r2SCAN+U predicts that Al2WO6 (space group Pbcn) has a bulk elastic modulus of 183 GPa.